r2SCAN+rVV10 gives trigonal NaPbErCl$_6$ (No. 163) a CBM effective mass of 1.30 m_e.
r2SCAN+rVV10 predicts that monoclinic C$_6$H$_{12}$Cl$_2$MnN$_4$O$_2$ (No. 14) has a CBM effective mass of 15.00 m_e.
r2SCAN+U predicts that orthorhombic LaCeTi$_2$O$_6$ (No. 31) has a CBM effective mass of 1.90 m_e.
r2SCAN+U predicts that KBa2V2F11 (C2/m) has a CBM effective mass of 25.00 m_e.
r²SCAN gives rhombohedral Li$_3$BaMnN$_3$ (No. 148) a CBM effective mass of 3.50 m_e.
r2SCAN+rVV10 predicts that C10H14F6N2O4V2 (P-1) has a CBM effective mass of 3.60 m_e.
r2SCAN+rVV10 predicts that trigonal Ca$_3$TeSe$_2$ (No. 164) has a CBM effective mass of 0.39 m_e.
r²SCAN predicts that trigonal NaLiIrF$_6$ (No. 163) has a CBM effective mass of 17.00 m_e.